Computed values

r2SCAN+rVV10 predicts that Ca₃Sb₄ (Cmcm, #63) has a C_abs/V of a small sphere in water (400–700 nm) of 14 μm²/μm³ and a C_abs/V of a small sphere in water (700–1350 nm) of 5.5 μm²/μm³.

r2SCAN gives Pd₃NiSb₈ (R-3, #148) a C_abs/V of a small sphere in water (400–700 nm) of 9.5 μm²/μm³ and a C_abs/V of a small sphere in water (700–1350 nm) of 2.8 μm²/μm³.

r2SCAN gives Al₉Cu₂Ba (I4₁/amd, #141) a C_abs/V of a small sphere in water (400–700 nm) of 9.2 μm²/μm³ and a C_abs/V of a small sphere in water (700–1350 nm) of 2.0 μm²/μm³.

r2SCAN gives ZnAg₄Mg₂Ca (R-3m, #166) a C_abs/V of a small sphere in water (400–700 nm) of 19 μm²/μm³ and a C_abs/V of a small sphere in water (700–1350 nm) of 2.2 μm²/μm³.

r2SCAN predicts that Ga₂Ir (Cmcm, #63) has a C_abs/V of a small sphere in water (400–700 nm) of 10 μm²/μm³ and a C_abs/V of a small sphere in water (700–1350 nm) of 5.2 μm²/μm³.

r2SCAN predicts that ZnRuNiSc (F-43m, #216) has a C_abs/V of a small sphere in water (400–700 nm) of 15 μm²/μm³ and a C_abs/V of a small sphere in water (700–1350 nm) of 5.4 μm²/μm³.

r2SCAN predicts that Pt₃RuY₄ (P4/mmm, #123) has a C_abs/V of a small sphere in water (400–700 nm) of 26 μm²/μm³ and a C_abs/V of a small sphere in water (700–1350 nm) of 5.3 μm²/μm³.

r2SCAN gives In₄AgMg₃ (C2/m, #12) a C_abs/V of a small sphere in water (400–700 nm) of 6.4 μm²/μm³ and a C_abs/V of a small sphere in water (700–1350 nm) of 1.7 μm²/μm³.

r2SCAN predicts that Mg2InSn (P4/mmm) has a C_abs/V of a small sphere in water (400–700 nm) of 7.6 μm²/μm³ and a C_abs/V of a small sphere in water (700–1350 nm) of 3.6 μm²/μm³.

r2SCAN gives Ir₃Rh₃V₂ (Amm2, #38) a C_abs/V of a small sphere in water (400–700 nm) of 5.4 μm²/μm³ and a C_abs/V of a small sphere in water (700–1350 nm) of 2.1 μm²/μm³.

r2SCAN gives Mg4Pt3Au (R-3m) a C_abs/V of a small sphere in water (400–700 nm) of 21 μm²/μm³ and a C_abs/V of a small sphere in water (700–1350 nm) of 3.0 μm²/μm³.

r2SCAN predicts that NiMn₃Zr₂ (R-3m, #166) has a C_abs/V of a small sphere in water (400–700 nm) of 14 μm²/μm³ and a C_abs/V of a small sphere in water (700–1350 nm) of 4.4 μm²/μm³.